Calculations on an ordered monolayer of the alkyne C20H38 (R-C≡CH → RCC* + ½ H2, R = octadecyl) on clean Ni(111) (surface density 3.85 molecules per nm², 1 in each cell) with optB88-vdW on rev-vdW-DF2 geometries (remark: not checked against measurements; uncertain by about 0.2 μB) yield a spin moment change Δms of the FM slab on coating of -1.3 μB per molecule.